Ca$_{2}$Au$_{2}$InAl$_{3}$(001) [Cm], In termination above Al and, on the other side, Ca termination above Au
functional: DFT-r2SCAN
average surface energy: 1.09 J m-2
mean direction-averaged surface stress (tensile positive): 0.6 N/m